{"formula": "gallium(II) sulfide", "sg": "R-3m, no. 166", "case": "2D sheet, 4 layers thick", "xc": "hybrid DFT (HSE06)", "ionization potential (IP) [eV]": 6.17, "measured": "GaS (P63/mmc): ionisation energy = 6.5 eV"}